Simulation summary

| compound | symmetry | method | result |
|---|---|---|---|
| C24H22Cl2CoN6O2 | P-1, No. 2 | r2SCAN+rVV10 | C45 2.3 GPa; C46 4.3 GPa; C56 -1.7 GPa |
| spinel Co2CuS4 | - | r2SCAN meta-GGA | average Bader volume per Cu atom 13.1 Å3; average Bader volume per Co atom 9.0 Å3; average Bader volume per S atom 18.4 Å3 |